amorphous Zr72Ti18N10 by r2SCAN (remark: a learned potential made the glass) → density ρ 6.149 g/cm^3, formation energy E_f -0.250 eV atom⁻¹
amorphous Ga₀.₇Si₀.₃O₁.₆₅ by r2SCAN+rVV10 (remark: a learned potential made the glass) → density ρ 4.101 g/cm^3, Young's modulus E 82.9 GPa, average coordination number of the cations 4.42, mean bond length 1.821 Å, formation energy E_f -2.28 eV atom⁻¹
amorphous In₀.₂Ge₀.₁₂As₀.₀₉Te₀.₅₉ by r2SCAN with HSE06's shift (remark: a learned potential made the glass; this method failed a lab check: Tauc gap, between like materials) → computed Eg (Tauc) 0.749 eV
amorphous As₀.₂₂Se₀.₇₈ by r2SCAN+D3 (remark: a learned potential made the glass) → energy of formation 0.0238 eV atom⁻¹
amorphous Al–W–Si (30 at.% Al, 30 at.% W and 40 at.% Si) by r2SCAN (remark: a learned potential made the glass) → density ρ 8.105 g/cm^3, average CN 11.4, mean bond length 2.746 Å, formation energy E_f 0.0762 eV atom⁻¹
amorphous Si₀.₅₈B₀.₂₈Li₀.₁₄O₁.₆₅ by r2SCAN+rVV10 (remark: a learned potential made the glass) → mean bond length 1.616 Å, formation energy E_f -2.79 eV atom⁻¹
amorphous Zr₀.₆₃Si₀.₂₉Hf₀.₀₈O₂ by r2SCAN+rVV10 (remark: a learned potential made the glass) → density ρ 4.904 g/cm^3, Young's modulus E 122 GPa, average coordination number of the cations 5.76, mean bond length 2.025 Å, formation energy E_f -3.44 eV atom⁻¹
amorphous Sn35Si30In20Mg15 oxide by r2SCAN with HSE06's shift (remark: a learned potential made the glass) → computed Eg (Tauc) 3.21 eV, n at 633 nm 1.844
amorphous Ge₀.₁₅Te₀.₂₉Se₀.₁₆S₀.₄ by r2SCAN with HSE06's shift (remark: a learned potential made the glass; this method failed a lab check: Tauc gap, between like materials) → computed Eg (Tauc) 1.25 eV
amorphous Nb88La12 oxide by r2SCAN with HSE06's shift (remark: a learned potential made the glass) → computed Eg (Tauc) 4.16 eV
amorphous Al₀.₇₅Sc₀.₂₅O₁.₅ by r2SCAN (remark: a learned potential made the glass) → static dielectric constant 11.7
amorphous Ti51Mg49 oxide by r2SCAN with HSE06's shift (remark: a learned potential made the glass) → computed Eg (Tauc) 4.35 eV, n at 633 nm 2.074